HSE06 hybrid DFT run on monoclinic hafnium oxide (space group P21/c), C_O-V_O complex, charge -1, spin 1/2, on the O site with 4 Hf at a mean 2.20 Å and the O site with 3 Hf at a mean 2.08 Å, about C1 symmetry, nucleus: Hf with 5 O at 2.06 to 2.30 Å and 1 C at 2.09 Å, 3.43 Å from the atom with the most spin (remark: hardly checked against measurements for such a metal; the orbital term is left out, and may be large; the isotropic part lacks core polarization) finished: ¹⁷⁷Hf isotropic hyperfine parameter a_iso = 15.7 MHz, dipolar ¹⁷⁷Hf hyperfine coupling constant T (A∥ = a_iso + 2T) = 5.64 MHz